| Crystal | Space group | Case | Theory | Result |
|---|---|---|---|---|
| Cd1 O6 Sn1 Zn3 | R3m, No. 160 | +2.25% [1-100]/[0001] shear strain | r2SCAN meta-GGA | strain-induced change in total energy 0.617 meV atom⁻¹; stress in shear 0.724 GPa |
| In2 Se6 Zn3 | R3, No. 146 | +0.75% uniaxial deformation along [11-20] | MACE-MPA-0 (machine-learned potential) | strain-induced change in total energy 0.245 meV atom⁻¹; applied uniaxial stress (σ > 0 for tension) 0.394 GPa |
| Hf3VCo4 | P4/mmm | +2% biaxial strain in the (001) plane, other dimensions held | DFT (PBEsol) | electronic DOS in a window of about ±0.2 eV centered on the Fermi energy 0.958 states/eV per atom; near-EF spin polarization 21.99 %; largest local spin magnetic moment μ_spin 1.076 μB; mean in-plane stress σ∥ (positive = tensile) 7.097 GPa |
| Pd1 Si2 Ti1 | P4/mmm, No. 123 | -1% (001) biaxial strain | DFT (PBEsol) | electronic DOS in a window of about ±0.2 eV centered on the Fermi energy 0.466 states/eV per atom; mean Fermi speed 4.417 10⁵ m/s; strain-induced change in total energy 1.930 meV atom⁻¹; mean in-plane stress σ∥ (positive = tensile) -2.406 GPa |
| BaCeGe2 | Cmcm | - | PET-OMat-S (machine-learned potential) | B0 39 GPa |
| C8H10N2O6 | P1 | -1.2% uniaxial strain along [100] | M11 | calculated lowest direct bandgap 9.910 eV |
| Ba1 Ni2 O3 | Cmmm, No. 65 | - | DFT (PBEsol) | electronic DOS in a window of about ±0.2 eV centered on the Fermi energy 0.710 states/eV per atom; near-EF spin polarization -23.64 %; largest local spin magnetic moment μ_spin 0.195 μB |
| Au1 Co4 Cu5 Hf6 | Amm2, No. 38 | external pressure of 8 GPa | DFT-LDA | calculated energy gap 0.00 eV |